Calculated properties

crystal	space group	system	method	remark	result
[Ge(C<sub>4</sub>H<sub>3</sub>O<sub>6</sub>)(OH)<sub>3</sub>]2− in water	-	trigonal bipyramidal, singlet, ligand bound by 1 alcohol O and 1 carboxyl O, protonated at alcohol O; ligand, in any protonation state: L-tartrate	ωB97M-V/SMD//B3LYP-D4 with no outer waters	-	energy of the highest occupied molecular orbital -9.576 eV; ε<sub>LUMO</sub> (orbital may be diffuse) 0.766 eV; continuum solvation free energy ΔG<sub>solv</sub> -794.8 kJ/mol; dipole moment about the center of mass 12.70 D
SiH<sub>2</sub>* → SiH* + H* on the Si-terminated CoSi<sub>2</sub>(111) surface	-	-	optB88-vdW//rev-vdW-DF2	not checked against measurements	energy change of the surface reaction, each species adsorbed on its own -0.09 eV
L21 YAg<sub>2</sub>In	-	-	r2SCAN + Boltzmann transport with electron-phonon scattering	this method missed its lab check on Hall coefficients for a constant mean free path; may not be converged	low-field Hall coefficient R<sub>0</sub> at T = 295 K 0.089 ×10⁻¹⁰ m³/C; lattice-scattering-limited Hall mobility at 295 K 0.43 cm² V⁻¹ s⁻¹
loss of C<sub>2</sub>H<sub>4</sub> from Fe(C<sub>2</sub>H<sub>4</sub>)(CO)<sub>4</sub> to give Fe(CO)<sub>4</sub> in the gas phase	-	-	PBE0-D3(BJ)//ωB97X-D3(BJ)	not checked against measurements; the double hybrid and the other functionals disagree; a ground state's spin is unsure	energy required to break the bond at T = 0 K 1.15 eV
vapor-phase conversion of Rh(CH<sub>2</sub>CHCH<sub>2</sub>)(CO)<sub>2</sub> into Rh(CH<sub>2</sub>CHCH<sub>2</sub>)(SiH<sub>3</sub>)<sub>2</sub>(CO)<sub>2</sub> via Si<sub>2</sub>H<sub>6</sub> oxidative addition	-	-	ωB97M-V//ωB97X-D3(BJ)	this method missed its lab check on activation energies	ΔH‡ (298 K, singlet path, vs. separated reactants) 27.5 kJ/mol
single interstitial Ba atom in a-Si<sub>3</sub>N<sub>4</sub>	-	charge q = +2, E<sub>F</sub> − E<sub>VBM</sub> = E<sub>g</sub>/2, mean of the per-cell minimum-energy sites	DD-PBE0 on r2SCAN geometries	not checked against measurements; a learned potential made the glass; the guest binds to a flaw of the glass in some cells	solution energy relative to a free Ba atom -2.76 eV
orthorhombic Pt<sub>2</sub>Ga	Pmma	structure optimized with r2SCAN, axes chosen so that a > c > b	LAK + Boltzmann transport with a constant mean free path	not checked against measurements	orbital magnetoresistance with the field perpendicular to the current (three-axis average, field × mean free path = 100 T nm) 2.7 %; orbital magnetoresistance with the field perpendicular to the current (three-axis average, field × mean free path = 1000 T nm) 74 %; longitudinal Lorentz-force magnetoresistance Δρ/ρ<sub>0</sub> (three-axis mean, B × mean free path = 100 T nm) 0.91 %; longitudinal Lorentz-force magnetoresistance Δρ/ρ<sub>0</sub> (three-axis mean, B × mean free path = 1000 T nm) 10 %
zinc-blende GaAs	F-43m	B on As's site, charge -2, no free-carrier scattering, 1e20 defects/cm³	r2SCAN + T-matrix and Boltzmann transport	this method missed its lab check on dopants that give free carriers; the defect's scattering is probably a little low	mean phonon-defect scattering rate τ⁻¹ at 0.5 THz from the force-constant perturbation V<sub>K</sub> alone 0.0040 ns⁻¹; mean phonon-defect scattering rate τ⁻¹ at 1 THz from the force-constant perturbation V<sub>K</sub> alone 0.091 ns⁻¹; mean phonon-defect scattering rate τ⁻¹ at 1.5 THz from the force-constant perturbation V<sub>K</sub> alone 0.79 ns⁻¹; mean phonon-defect scattering rate τ⁻¹ at 2 THz from the force-constant perturbation V<sub>K</sub> alone 7.5 ns⁻¹; mean phonon-defect scattering rate τ⁻¹ at 3 THz from the force-constant perturbation V<sub>K</sub> alone 38 ns⁻¹; mean phonon-defect scattering rate τ⁻¹ at 4 THz from the force-constant perturbation V<sub>K</sub> alone 2.8 ns⁻¹
clean (111) surface of rhodium	-	O atom (bonded to 3 Rh of the surface) of adsorbed atomic O, surface coverage 1.01 nm⁻²	r2SCAN ΔSCF on r2SCAN+rVV10 geometries	not checked against measurements	O 1s BE shift from O with 2 bonded H neighbors in H<sub>2</sub>O vapor (WF of the adsorbate-free surface added) -4.95 eV; initial-state O 1s CLS vs O bonded to 2 H in H<sub>2</sub>O(g), after adding Φ of the adsorbate-free surface 1.81 eV; screening contribution to the O 1s binding energy shift with respect to O bound to 2 H in gaseous H<sub>2</sub>O, with the work function of the adsorbate-free surface added -6.76 eV
neutral Te atom interacting with a neutral Ba atom in vacuum	-	energy: CM frame, scattering: classical, potential: repulsive part, state: lowest found	scalar-relativistic PBE0	not checked against measurements	transport cross section at 100 eV 6.52 Å²; transport cross section at 300 eV 3.99 Å²; transport cross section at 1000 eV 2.18 Å²; transport cross section at 3000 eV 1.15 Å²
amorphous mixed oxide of indium, gallium and zinc in the atomic proportions 1:1:4	-	H atom (neighbours Zn at 1.76 Å (which has 3 O), Zn at 1.83 Å (3 O), Zn at 1.93 Å (4 O); nearest O at 2.64 and 2.65 Å) at an O vacancy holding one H (charge +1; as H on metal; the missing O was bonded to 1 In and 3 Zn; nearest metals Zn at 1.9 Å, Zn at 1.9 Å, Zn at 1.9 Å, In at 2.4 Å and Zn at 3.4 Å)	LAK on r2SCAN geometries	such values missed their lab check, which had only other elements; a learned potential made the glass; the sign means little, as η is near 1	²H quadrupole coupling constant C_Q 0.036 MHz; asymmetry η<sub>Q</sub> of the quadrupole coupling tensor 0.99
monoclinic HfO<sub>2</sub>	P2<sub>1</sub>/c	Hf vacancy defect, total spin moment of 0 μB in the -2 charge state and 1 μB in the -3 charge state, with a metastable structure in the -2 charge state	DD-r2SCAN	one charge is never the lowest (negative U); a lower electronic state was found; such values missed their lab check	energy released on relaxing charge state -2 from the equilibrium geometry of charge state -3 to its own 2.40 eV; energy released on relaxing charge state -3 from the equilibrium geometry of charge state -2 to its own 4.72 eV
reaction CN* → C* + N* on N-terminated ε-TaN(10-11)	-	-	harmonic transition-state theory on optB88-vdW//rev-vdW-DF2	the same calculation in rev-vdW-DF2 missed its lab check on barriers	log10 k<sub>fwd</sub> (s⁻¹) at 200 °C -9.8; log10 k<sub>fwd</sub> (s⁻¹) at 300 °C -5.8; log10 k<sub>fwd</sub> (s⁻¹) at 400 °C -3.0; log10 of the site-normalized backward rate constant in s⁻¹ at unit coverages, 300 °C -5.7
2H-WS2 (P63/mmc) with Nb on 12.5% of the W sites (2.3×10²¹ cm⁻³)	-	bulk layered crystal, periodic array of neutral dopants, at the undoped r2SCAN+rVV10 lattice, no spin-orbit coupling	TASK on r2SCAN+rVV10 geometries	the same calculation in HSE06 missed its lab check	calculated Δ(E<sub>C</sub> − E<sub>V</sub>) on doping for the host-like band edges -0.151 eV
low-cristobalite SiO<sub>2</sub> (101) facet terminated by single silanols at 4.9/nm²	-	surface O atom (bonded to Si, and to Hf of the adsorbate; 0.4 Å below the adsorbate-free surface's top heavy atom) beside the adsorbed product of the step O-Hf(C5H5)(NMe2)2* + iPrOH → O-Hf(C5H5)(NMe2)(OiPr)* + HNMe2 (earlier: HfCp(NMe2)3 binds at O-H and loses NMe2 as HNMe2), surface coverage 0.61 nm⁻²	r2SCAN+rVV10	the product may have lower forms	internuclear distance of the oxygen-silicon bond 1.59 angstrom; oxygen–hafnium bond distance to the adsorbate 1.96 angstrom
hexagonal Ru	P6<sub>3</sub>/mmc	Rh on a lattice site	r²SCAN	-	relaxation volume V<sub>rel</sub> calculated with a supercell of 216 lattice sites 0.2 Å³; nearest defect atom–Ru distance 2.65 angstrom; Bader net charge of the rhodium atom forming the defect -0.23 e
oxidative attack of CH3C(O)OOH on the Si–H bond of the SiGe model cluster Si(GeH<sub>3</sub>)<sub>2</sub>F-H in aqueous solution	-	1 M etchant, +3 explicit H2O, multi-step oxidation	PBE0-D3(BJ)/SMD//B3LYP-D4	this method missed its lab check; the change with temperature is unreliable	lg(k/s⁻¹) per bond from Eyring theory at 80 °C and c(etchant) = 1 mol/L 0.0
wurtzite GaN with Mg on 8.33% of the cation sites and Si on 8.33% of the cation sites	-	stress-free, one quasi-random Ga40Mg4Si4N48 cell, uniform polarization reversal through the layered hexagonal structure	r²SCAN	the same calculation in r2SCAN+rVV10 missed its lab check; real films switch at far lower fields	intrinsic coercive field from the maximum slope of the switching path, forward 41.7 MV/cm; intrinsic coercive field for backward switching, from the steepest slope of the energy path 43.1 MV/cm
Al(CH3)Cl2* fragmentation step giving AlCl2* + CH3* on an Mo(111) slab	-	-	rev-vdW-DF2	this method missed its lab check	E<sub>a</sub> from the adsorbed reactant 0.55 eV; energy of the activated complex relative to the reactant in the gas phase -2.99 eV
TiN	Fm-3m	-	r²SCAN	-	average Bader atomic charge, Ti 1.81 e; average Bader atomic charge, N -1.81 e
gas-phase dissociation HfCl2(OMe)2 → HfCl(OMe)2 + Cl	-	-	ωB97M-V//ωB97X-D3(BJ)	not checked against measurements	energy required to break the bond at T = 0 K 5.36 eV
beta-Si<sub>3</sub>N<sub>4</sub>	P6<sub>3</sub>/m	complex formed by B incorporated on the Si sublattice and B incorporated on the Si sublattice, charge -1, spin 1/2, about Cs symmetry, nucleus: B with 4 N at 1.59 to 1.71 Å, part of the defect, 1.71 Å from the atom with the most spin	PBEsol on HSE06 geometries	-	¹¹B isotropic HFCC -13.8 MHz; axial part b of the boron-11 hyperfine tensor (where A∥ = a + 2b) 1.61 MHz; ¹¹B quadrupolar coupling constant C<sub>Q</sub> 0.44 MHz; N↑ − N↓ in the atom's Voronoi cell -0.007 electrons
4-atom Au nucleus on an Ag(111) substrate	-	lowest-energy isomer identified, without surface reaction	RPBE	the same calculation in r2SCAN+rVV10 missed its lab check; a larger cell may hold a lower, longer shape	average adatom–adatom binding energy per atom of the cluster, isolated-adatom reference (positive = attractive) 0.06 eV; binding energy of one atom to the rest of the adsorbed cluster, relative to an isolated adatom (positive if bound) 0.01 eV; energy per atom above the bulk-metal reference 0.27 eV; mean adsorption energy per atom relative to free atoms (positive = exothermic) 2.19 eV; fragmentation energy, N → 2 + 2 atoms, both fragments adsorbed 0.21 eV
Zr(NEtMe)4 adsorbed on bare Ir(111)	-	intact molecule, surface coverage 0.63 nm^-2	vdW-DF2	the same calculation in r2SCAN+rVV10 missed its lab check	adsorbate binding energy E<sub>b</sub> (more negative = stronger binding) -1.99 eV
O<sub>3</sub> on wurtzite-type ZnO(10-10) bearing 3.0 singly coordinated OH, 3.0 bridging OH and 3.0 molecular H<sub>2</sub>O per nm²	-	intact molecule, surface coverage 0.75 nm^-2	RPBE-D3//r2SCAN+rVV10	not checked against measurements; the gap nearly closes, so it's sensitive to the cell and method	adsorbate binding energy E<sub>b</sub> (more negative = stronger binding) -0.24 eV
amorphous In-Ga oxide (In:Ga = 2:1)	-	Ga atom (bonded to 5 O; 2.93 Å from the defect) at interstitial H (charge +1; as a hydroxyl; nearest metals In at 2.4 Å, In at 2.6 Å, In at 2.7 Å, In at 2.7 Å and Ga at 2.9 Å)	r²SCAN	not checked against measurements; a learned potential made the glass; without the cell's charged background, about 0.2 eV higher per unit of positive charge; with the core hole its sign may differ	initial-state Ga 1s core-level shift (CLS) from the mean Ga binding energy in the defect-free film -0.14 eV; Ga 1s binding energy shift in the initial-state approximation, relative to the same atom without the defect 0.20 eV
wurtzite AlN with Ca on 8.33% of the cation sites and Si on 8.33% of the cation sites	-	(0001) film at +3% biaxial strain, one quasi-random Al40Ca4Si4N48 cell	r2SCAN+rVV10	not checked against measurements	ε<sub>11</sub>^S (static, ⊥ c) 9.11; ε<sub>∥</sub>(0) for E ∥ c at fixed strain 10.47
tetragonal LuNiBC	P4/nmm	structure optimized with r2SCAN	r2SCAN+SOC	-	ballistic-limit conductance per cross-sectional area, current crossing the (001) plane 0.347 ×10¹⁵ S/m²; ballistic-limit conductance per cross-sectional area, current crossing the (100) plane 0.284 ×10¹⁵ S/m²; ballistic-limit conductance per cross-sectional area, current crossing the (110) plane 0.310 ×10¹⁵ S/m²; ballistic-limit conductance per cross-sectional area, current crossing the (101) plane 0.304 ×10¹⁵ S/m²; ballistic-limit conductance per cross-sectional area, current crossing the (111) plane 0.315 ×10¹⁵ S/m²
the gas-phase reaction Al(OtBu)3 + H2S → Al(OtBu)2(SH) + tBuOH	-	-	transition-state theory on ωB97M-V//PBE0-D3(BJ)	not checked against measurements; the saddle lies below the separated products; the reactants first form a complex; the barrier from the reactants' complex may be much higher	common logarithm of the pseudo-unimolecular rate constant in s⁻¹ at 200 °C with the co-reactant at 100 Pa 4.5; common logarithm of the pseudo-unimolecular rate constant in s⁻¹ at 300 °C with the co-reactant at 100 Pa 4.1; common logarithm of the pseudo-unimolecular rate constant in s⁻¹ at 400 °C with the co-reactant at 100 Pa 3.9
orthorhombic TiSi	Pnma	P incorporated on the Si sublattice	RPBE	not checked against measurements	formation energy above that of the most favorable P site, at the Ti-rich extreme where the formation energy of a native defect falls to zero 0.00 eV; formation energy above that of the most favorable P site, at the Si-rich extreme where the formation energy of a native defect falls to zero 0.02 eV; ΔE<sub>f</sub> relative to the most stable P site (midpoint chemical potentials) 0.00 eV
Si dangling bond (backed by two O and one Ge) near the interface of SiO2 on Ge(001)	-	1.1 Å into the amorphous SiO2 from interface 2, total charge 0, reaction: Si• + H2O → Si-OH + H	LC-ωPBE	one path at one site in one model; the bonds that change differ from those named; the released atom ends up bonded, not free; an end point may not be fully relaxed; more than one step, with one saddle converged; the path dips below its end; not checked against measurements	reverse barrier 1.04 eV
clean (110) surface of tungsten	-	Cl atom (in Cl4Ta; bonded to Ta, and to W of the surface; one of 3 alike) of reacted TaCl5 (split into Cl4Ta (on W) and Cl (on W)), surface coverage 0.88 nm⁻²	r2SCAN ΔSCF on r2SCAN+rVV10 geometries	not checked against measurements; other products may be lower	Cl 2p3/2 BE shift (adsorbate-free surface's work function added, ref. average of the inequivalent Ta-bonded Cl atoms in TaCl<sub>5</sub> gas) -2.11 eV; initial-state part of the Cl 2p3/2 shift (relative to Cl bonded to Ta in gaseous TaCl5, the mean over its unlike such atoms, after adding the adsorbate-free surface's work function) 0.24 eV; final-state (screening) part of the Cl 2p3/2 shift (relative to Cl bonded to Ta in gaseous TaCl5, the mean over its unlike such atoms, after adding the adsorbate-free surface's work function) -2.35 eV